3-atom Pt cluster on H-passivated Si(111) with one H per surface Si atom, lowest form found, including any reaction with the surface / PBEsol (remark: the same calculation in r2SCAN+rVV10 missed its lab check; it reacts with the surface, and a lower structure may well be missing; the program warned about an electronic state) / cluster binding energy per atom with respect to atoms in vacuum (> 0 if bound): 5.52 eV
cluster of 2 Pt atoms on freestanding single-layer MoS$_2$ with one S vacancy per 16 top-layer S sites, lowest form found, unreacted with the surface / rev-vdW-DF2 (remark: the same calculation in r2SCAN+rVV10 missed its lab check; a much lower form may have been missed; the program warned about an electronic state; the flat form isn't level) / cluster binding energy per atom with respect to atoms in vacuum (> 0 if bound): 4.56 eV
Pt cluster of 2 atoms on the hydroxylated α-Al$_2$O$_3$(0001) surface, with 15.3 bridging OH per nm², lowest form found, unreacted with the surface / rev-vdW-DF2 (remark: the same calculation in r2SCAN+rVV10 missed its lab check; the program warned about an electronic state) / cluster binding energy per atom with respect to atoms in vacuum (> 0 if bound): 2.85 eV